Computed values

Compound, Symmetry, Functional, Remark, Harmonic mean of the directional hole effective masses [m_0]
CsBrI2, "R-3m, rhombohedral", TPSS, doubtful, 2.076